When Ag1 Hg2 In1 Se2 Te2 (space group Fmm2, no. 42) is calculated with LDA, the calculated band gap E_g is 0.00 eV.
When Cu1 Ni4 Sc1 (space group F-43m, no. 216) (at 4 gigapascals) is calculated with HISS, the calculated band gap E_g is 0.00 eV.
When In3GaAlSb5 (space group R3m) is calculated with HSE12s+SOC (remark: doubtful: the gap is so narrow that the bands may be crossed or inverted), the calculated band gap E_g is 0.13 eV.
We ran r2SCAN on wurtzite GaN (sheared by +2.25% between the [11-20] and [1-100] axes) and found that its calculated band gap E_g is 2.28 eV. Experiment gives unstrained GaN (hexagonal, P63mc) a band gap of 3.5 eV (0 K).
When Br1 Cl3 Cu2 K1 Tl1 (space group P1, no. 1) is calculated with HSE06, the calculated band gap E_g is 4.01 eV.
We ran HISS on Ag4 Cu1 Pd1 (space group C2/m, no. 12) and found that its calculated band gap E_g is 0.00 eV.
We ran HSE06 on La2ZnGa (space group Pmm2) and found that its calculated band gap E_g is 0.00 eV.
We ran vdW-DF-C09 on CsBiS2 (space group R-3m) and found that its calculated band gap E_g is 1.27 eV. When CsBiS2 (γ) is measured, the band gap is 1.1 eV.